Simulation summary

revPBE run on B19 TiPd (Pmma) finished: calculated energy gap = 0.00 eV
DFT (r2SCAN) run on triclinic Fe₃Li₄O₆ (P1) finished: net magnetic moment μ = 0.00 μB/atom
LAK run on rhombohedral CoMoSi₄ (R3̄m), at 1.5 gigapascals finished: D(E) averaged from about 0.2 eV below to about 0.2 eV above E_F = 0.310 states/eV per atom
DFT (LDA) run on trigonal CaPb₂I₆ (P3m1) finished: calculated direct gap E_g,dir = 2.144 eV
SevenNet-l3i5 (machine-learned potential) run on B2 AuMn, biaxially strained by -3% in the (111) plane finished: energy difference ΔE with respect to the unstrained lattice = 16.57 meV per atom, average in-plane stress (tensile positive) = -5.131 GPa
SevenNet-0+D3(BJ) (machine-learned potential) run on cubic TaCaSbO₆ (F4̄3m) finished: formation enthalpy = -2.39 eV/atom
DFT (PBEsol) run on cubic calcium dichloride (Fm3̄m), +3% (001) biaxial strain, out-of-plane dimension fixed (remark: without LO-TO splitting) finished: highest Γ-point phonon frequency = 192 cm⁻¹
DFT (PBEsol) run on rhombohedral ordered Hf₀.₂Zr₀.₄Ti₀.₄N (R3m), biaxially strained by +0.8% in the (0001) plane finished: strain perpendicular to the (0001) plane = -0.635 %
DFT (PBEsol) run on PNbS4 (I-4), +2% biaxial strain in the (001) plane finished: strain perpendicular to the (001) plane = -2.098 %
PBE+D3 run on rhombohedral ordered KCl₀.₇₅Br₀.₂₅ (R3̄m) finished: C13 = 10.81 GPa, C33 = 22.85 GPa, C44 = 11.39 GPa
rev-vdW-DF2 run on InPbTe (R-3m), at 1.5 GPa finished: a-axis lattice constant = 4.455 angstrom, c = 38.03 angstrom, theoretical density = 6.854 g/cc, mean nearest-neighbour distance = 2.885 angstrom, minimum first-shell coordination distance d_min of Te = 2.893 angstrom, maximum first-shell bond length around tellurium = 2.893 angstrom
PET-OMAD-S (machine-learned potential) run on tetragonal SnNi₂Sc₂ (P4/mbm), +0.75% [001] uniaxial strain finished: energy difference ΔE with respect to the unstrained lattice = 0.214 meV per atom, applied uniaxial stress (σ > 0 for tension) = 0.544 GPa
DFT (PBE) run on orthorhombic PtFe₆Mn (Cmmm), at 1.5 gigapascals finished: a-axis lattice constant = 5.809 angstrom, lattice parameter b = 11.57 angstrom, c = 2.882 angstrom, theoretical density = 10.03 g/cc, mean nearest-neighbour distance = 2.469 angstrom, minimum first-shell coordination distance d_min of Mn = 2.495 angstrom
PET-OMat-S (machine-learned potential) run on monoclinic NiPdPtCo (Pm), biaxially strained by +0.5% in the (001) plane finished: energy difference ΔE with respect to the unstrained lattice = 0.475 meV per atom, average in-plane stress (tensile positive) = 1.129 GPa
DFT (r2SCAN) run on orthorhombic ordered Hf₀.₂₅Zr₀.₇₅O₂ (Amm2), biaxially strained by +0.5% in the (010) plane finished: effective mass of electrons = 0.89 m0
DFT (PBEsol) run on trigonal NbHf₂O₆ (P3̄m1), +1.5% [11̄00] uniaxial strain finished: volume = 10.4 A^3/atom